{"formula": "gallium(III) nitride (GaN)", "case": "Znᵢ, neutral defect, directionally averaged", "xc": "PBEsol (partly with r²SCAN force constants) + T-matrix and Boltzmann transport", "remark": "the same calculation in r2SCAN missed its lab check", "threshold defect concentration (lowering the lattice thermal conductivity at 300 K by 10%) [cm⁻³]": 4.4e+18, "threshold defect concentration (lowering the lattice thermal conductivity at 300 K by 50%) [cm⁻³]": 6.4e+19}
{"formula": "lutetium-doped ZrO₂ in the polar Pca2_1 phase, Lu on 6.25% of cation sites with compensating V_O on 1.56% of O sites", "case": "ε = -2% (biaxial), (001) film, Zr₃₀Lu₂O₆₃ SQS supercell, uniform P reversal along the tetragonal-mediated path", "xc": "PBEsol", "remark": "the same calculation in r2SCAN+rVV10 missed its lab check; real films switch at far lower fields", "intrinsic coercive field from the path's steepest slope (forward) [MV/cm]": 7.6, "intrinsic coercive field from the path's steepest slope (backward) [MV/cm]": 7.1}
{"formula": "gaseous W(CH3C(O)O)Cl5", "xc": "ωB97X-D3(BJ)", "dipole moment [D]": 2.62}
{"formula": "Si at the Σ5 symmetric tilt grain boundary on the (210) plane with [001] tilt axis in fcc Al", "case": "one impurity atom per 0.89 nm²", "xc": "RPBE", "remark": "the same calculation in r2SCAN missed its lab check", "segregation energy from a substitutional site in bulk Al (negative if bound) (most stable site) [eV]": -0.26}
{"formula": "Co atom inserted into amorphous SnO₂", "case": "mean of per-cell minimum-energy sites", "xc": "PBEsol on r²SCAN geometries", "remark": "not checked against measurements; a learned potential made the glass; an electronic state is unsure", "transition level above valence band (+3/+2) [eV]": 0.55}
{"formula": "gallium(III) phosphide (GaP)", "case": "Zr_Ga, net magnetization 0 μB (q = +1), 1 μB (q = 0)", "xc": "HISS", "remark": "such values missed their lab check", "vertical emission energy if radiative (electron capture at charge +1) [eV]": 0.99, "vertical photoionization energy (electron release from charge 0) [eV]": 1.23, "vertical emission energy if radiative (hole capture at charge 0) [eV]": 1.31, "vertical photoionization energy (hole release from charge +1) [eV]": 1.55}
{"formula": "amorphous SiC:H dielectric whose H atomic fraction is 42% (represented by Si₄₀C₄₄H₆₀)", "case": "reaction Si-H + H2S → Si-SH + H2 of one molecule with one Si-H bond, one representative 1.49 Å bond, attacked Si coordinated by 2 H and 2 C, leaving H by 1 Si", "xc": "PBE0-D3(BJ) on r²SCAN+rVV10 geometries", "remark": "not checked against measurements; the glass is a bond-switching model", "energy of the molecule beside the bond before it reacts (relative to the free gas and the empty glass) [eV]": 0.16}
{"formula": "amorphous In-Ga-Zn oxide (In:Ga:Zn = 4:1:1)", "case": "In atom (bonded to 6 O at 2.10 to 2.58 Å), defect-free, quenched sample 6", "xc": "HSE06 on r²SCAN geometries", "remark": "such values missed their lab check, which had only other elements; a learned potential made the glass", "quadrupole coupling C_Q of ¹¹⁵In [MHz]": 272}
{"formula": "a-InGaZnO (In:Ga:Zn = 1:4:1)", "case": "O atom (bonded to 2 Ga and 1 Zn at 1.81 to 1.94 Å) (the lower in coupling of 2 such), melt-quench model no. 4, without defects", "xc": "r2SCAN", "remark": "such values missed their lab check; a learned potential made the glass", "quadrupole coupling C_Q of ¹⁷O [MHz]": 4.85, "field-gradient asymmetry η": 0.62}
{"formula": "amorphous In-Ga-Zn oxide (In:Ga:Zn = 3:2:1)", "case": "Ga atom (bonded to 5 O; 4.00 Å from the defect) at an O vacancy (charge 0; the missing O was bonded to 1 In, 1 Ga and 1 Zn; nearest metals Zn at 2.1 Å, In at 2.3 Å, Ga at 2.5 Å, Ga at 2.6 Å and Zn at 3.2 Å)", "xc": "HSE06 on r²SCAN geometries", "remark": "such values missed their lab check; a learned potential made the glass; the sign means little, as η is near 1", "quadrupole coupling C_Q of ⁷¹Ga [MHz]": -15.6}
{"formula": "bare AlN(101̄0) surface", "case": "ordered monolayer of the alcohol C12H26O (R-OH → RO* + H*, R = dodecyl, H* on a surface anion)", "xc": "optB88-vdW on rev-vdW-DF2 geometries", "remark": "this kind of calculation missed its lab check", "packing density with the lowest energy per molecule (out of 2.59, 3.24 and 4.32) [molecules/nm²]": 4.32}
{"formula": "amorphous InGaO_x (In/Ga = 2/1)", "case": "In atom (bonded to 7 O at 2.17 to 2.39 Å), melt-quench model no. 5, without defects", "xc": "HSE06 on r²SCAN geometries", "remark": "such values missed their lab check, which had only other elements; a learned potential made the glass", "quadrupole coupling C_Q of ¹¹⁵In [MHz]": 142}
{"formula": "cubic ruthenium metal (Ru)", "sg": "Fm3̄m, No. 225", "case": "uniaxial strain ⊥ (100), zero transverse strain", "xc": "r2SCAN", "remark": "not checked against measurements; run without spin, though a magnetic state lies lower at the highest stress; in r2SCAN an instability sets in before the peak", "ideal strength in uniaxial strain (first peak of the true stress) [GPa]": 56.8, "engineering tensile strain at the peak stress [%]": 27, "ratio of the ideal strength to the longitudinal modulus": 0.113}
{"formula": "hexagonal hafnium diboride (HfB₂)", "sg": "P6/mmm, No. 191", "case": "neutral Va_B, referenced to elemental B", "xc": "r2SCAN", "remark": "not checked against measurements", "formation energy [eV]": 2.9}
{"formula": "borophosphosilicate glass with three B and two P to 14 Si (modelled as Si28B6P4O75)", "case": "reaction P=O + HCl → P(Cl)-OH of one molecule with one P=O bond, at one 1.45 Å bond picked for a low transition state and for a low product, with the attacked P bonded to 4 O, and the double bond's O to 1 P, at the transition state", "xc": "r²SCAN+rVV10", "remark": "the glass is a bond-switching model", "imaginary wavenumber with the rest of the glass held still [cm-1]": 574, "distance from the attacked P to the double bond's O [Å]": 1.57, "distance from the attacked P to the molecule's Cl [Å]": 2.29, "distance from the molecule's Cl to the transferred H [Å]": 3.23, "distance from the double bond's O to the transferred H [Å]": 0.97}
{"formula": "amorphous InGaO_x (In/Ga = 1/2)", "case": "O atom (bonded to 1 In and 2 Ga at 1.85 to 2.16 Å) (the lower in coupling of 2 such), melt-quench model no. 6, without defects", "xc": "HSE06 on r²SCAN geometries", "remark": "such values missed their lab check; a learned potential made the glass", "quadrupole coupling C_Q of ¹⁷O [MHz]": 3.38}